crystal  system  theory  remark  result
diamond cubic silicon  indium substitutional complexed with an indium substitutional, charge -1, spin 1/2, about D3d symmetry, nucleus: Si with 3 Si at 2.33 to 2.34 Å and 1 In at 2.51 Å, 2.51 Å from the atom with the most spin, mean of 6 alike  HSE06  the isotropic part lacks core polarization  Si-29 contact hyperfine constant -4.25 MHz; axial spin-dipolar term b of the ²⁹Si A-tensor (A∥ = a_iso + 2b) -2.85 MHz
SiH₂Cl₂ on the Si-terminated (111) surface of C54-phase TiSi₂  -  RPBE//rev-vdW-DF2  the same calculation in rev-vdW-DF2 missed its lab check; some starts fell apart, so it may be short-lived  adsorption energy, with more negative values meaning stronger binding 0.35 eV; formation energy (gas-phase references: HCl, SiH₄, H₂) -1.07 eV
gas-phase ion-pair formation e⁻ + InEt2Cl → InEt2⁺ + Cl⁻ + e⁻  -  r²SCAN-D4//ωB97X-D3(BJ)  not checked against measurements  thermodynamic threshold energy at 0 K 6.47 eV
gaseous NbMe4⁻  triplet, anion of: tetramethylniobium  r²SCAN-D4//ωB97X-D3(BJ)  the singlet is spin-contaminated, so the true gap is probably about twice this  singlet energy relative to the triplet (without ZPE) 0.41 eV
the gas-phase dissociative electron attachment e⁻ + IrO(OH) → Ir(OH) + O⁻  -  CCSD(T)//ωB97X-D3(BJ)  not checked against measurements; some of this molecule's thresholds have a large triples correction; includes a large, rough spin-orbit shift  thermodynamic threshold energy at 0 K 4.66 eV
the reaction Ru(cyclo[C(CHCH3)CHCHCHCH])(dmpd)* → Ru(dmpd)* + cyclo[C(CHCH3)CHCHCHCH]* on Ru(0001)  dmpd: 2,4-dimethylpentadienyl  harmonic transition-state theory on rev-vdW-DF2  this method missed its lab check on barriers; the barrier may be far too high, as the path may not begin at the reactant's lowest pose  log10 of the rate constant of the forward reaction in s⁻¹ at 200 °C 4.1; log10 of the rate constant of the forward reaction in s⁻¹ at 300 °C 5.6; log10 of the rate constant of the forward reaction in s⁻¹ at 400 °C 6.7; common logarithm of the rate constant of the back reaction in s⁻¹ per site, at 300 °C and unit coverages 2.3
F⁻-induced Si–N bond scission in Si(NHSiH₃)₃-NH₂ (a cluster representing silicon nitride) in water  explicit solvation by 3 further H2O, 1 mol dm⁻³ etchant, by an associative mechanism  DLPNO-CCSD(T)/CBS//B3LYP-D4 plus ωB97M-V/SMD solvation  this method missed its lab check; ωB97M-V's Si-N barriers are far below those from measured etch rates  largest free energy barrier at 25 °C measured from the reactants or any preceding minimum 64.8 kJ mol⁻¹; log10 of the pseudo-first-order Eyring rate constant per bond in s⁻¹ at 25 °C and 1 mol/L etchant 1.4
O interstitial in low-density amorphous InGaZnO₄ (5.24 g/cm³)  peroxide site, bond lengths at q = 0: O–In 2.18 and 2.21 Å on one end, O–Ga 1.96 Å and O–In 2.22 Å on the other, EF = EC, μ_O = ½E(O₂)  DD-PBE0  a learned potential made the glass; not checked against measurements, and a related check on crystals missed; one site in one model  defect formation energy E^f[X^q] for q = 0 0.64 eV; defect formation energy E^f[X^q] for q = -2 -3.07 eV
MoO2(acac)2 adsorbed on Mo(110) precovered with 3.4 C2H5 per nm²  1.75 nm² cell, acac: acetylacetonate  rev-vdW-DF2  this method missed its lab check on clean surfaces; an adsorbed state may be short-lived  adsorption energy penalty vs. the clean surface (positive = weaker binding) 0.96 eV
wurtzite aluminum nitride  oxygen interstitial, charge -1, spin 1/2, about Cs symmetry, nucleus: Al with 4 N at 1.77 to 1.91 Å, 1.77 Å from the atom with the most spin  HSE06  this charge is never the stable one  ∫(ρ↑ − ρ↓) dV over the atom's Voronoi cell -0.001 electrons; s-orbital spin population in the atom's PAW sphere -0.003 electrons; p-orbital spin population in the atom's PAW sphere -0.004 electrons; d contribution to the site's PAW-sphere spin magnetisation 0.006 electrons
glassy HfO₂  one Ne atom, saddle-point configuration at one amorphous cell's bottleneck, nearest atom 1.31 Å from the bottleneck center in the gas-free matrix, minimum penetrant–matrix distance Ne–O 2.22 Å  r²SCAN+rVV10  a learned potential made the glass; bonds of the glass change; the gas only turns or shifts at the saddle; a lower path may be missing  highest harmonic eigenfrequency of the guest with the glass immobilised 330 cm⁻¹; harmonic wavenumber ν̃ of the 2nd highest guest mode in a rigid glass matrix 290 cm⁻¹
the reaction CH3C(C)C(CH2)CH2* → CH2CCH2* + CH3CC* on Al-terminated RuAl(100)  -  optB88-vdW//rev-vdW-DF2  the same calculation in rev-vdW-DF2 missed its lab check  barrier height from the adsorbed reactant to the transition state 1.55 eV
a-In–Ga–Zn–O with cation ratio In:Ga:Zn = 1:1:2  Zn atom (bonded to 4 O; 3.64 Å from the defect) at interstitial H (charge +1; as a hydroxyl; nearest metals Zn at 2.3 Å, In at 2.6 Å, In at 2.8 Å, Ga at 2.8 Å and Zn at 3.3 Å)  LAK on r²SCAN geometries  such values missed their lab check; a learned potential made the glass; the sign means little, as η is near 1  zinc-67 quadrupolar coupling C_Q -22.9 MHz
parallel-oriented MoSe₂ bilayer during a lateral shift of its top layer from AbA BcB to AbA CaC stacking  -4% in-plane biaxial strain, sites labeled bottom to top, uppercase for anions and lowercase for cations  r²SCAN+rVV10  this method missed its lab check  width of a shear domain wall in the Frenkel–Kontorova model 4.85 nm
an O vacancy near the interface of amorphous Al2O3 on amorphous In3GaZn2O8  6.8 Å into the amorphous In3GaZn2O8 from interface 1, at a site bonded to 1 Ga + 1 In + 2 Zn  HSE06  one site in one model  M_tot (spin) for charge state +2 0.00 Bohr magnetons; shortest Ga-Zn distance across the vacancy in charge state +2 3.30 Å
A-lanthanum oxide  lanthanum-site tantalum, atoms exchanged with reservoirs of the pure elements  HSE06  a hybrid suits this metal reservoir poorly; not checked against measurements  formation energy with the Fermi level at midgap 0.90 eV; stable charge state q at midgap EF 2 e; defect formation energy at the valence band maximum (q = +2) -4.38 eV; defect formation energy at the valence band maximum (q = 0) 4.25 eV; defect formation energy at the valence band maximum (q = -2) 13.67 eV; defect formation energy at the valence band maximum (q = -3) 18.44 eV